First-principles data

## Sr$_2$ICl$_3$ (Amm2)
r²SCAN+rVV10 results
electron mass parallel to the c-axis: 0.43 mₑ
electron effective mass along the a axis: 0.46 mₑ
m$_e$* along b: 0.48 mₑ

## Cs$_4$InBr$_5$ (I4)
r²SCAN+rVV10 results
in-plane (ab) electron effective mass: 18 mₑ
electron mass parallel to the c-axis: 0.25 mₑ

## Ba$_4$TiAs$_4$ (P4$_2$/nmc)
r²SCAN+rVV10 results
in-plane (ab) electron effective mass: 0.81 mₑ
electron mass parallel to the c-axis: 0.55 mₑ

## Eu$_2$TeI$_2$ (R-3m)
r²SCAN+rVV10 results
in-plane (ab) electron effective mass: 0.38 mₑ

## NASICON-type KSn$_2$(PO$_4$)$_3$
r2SCAN results
in-plane (ab) electron effective mass: 0.57 mₑ
electron mass parallel to the c-axis: 0.51 mₑ

## BaNpTaO$_6$ (P-31c)
r2SCAN results
in-plane (ab) electron effective mass: 3.9 mₑ

## huangite (CaAl$_6$(SO$_4$)$_4$(OH)$_{12}$)
r²SCAN+rVV10 results
in-plane (ab) electron effective mass: 0.51 mₑ
electron mass parallel to the c-axis: 0.53 mₑ

## Ba$_2$AcPaAs$_4$ (P2/m)
r²SCAN+rVV10 results
electron effective mass at 2° from [101]: 0.34 mₑ
m$_e$* along b: 0.36 mₑ
electron effective mass at 4° from [10−1]: 0.96 mₑ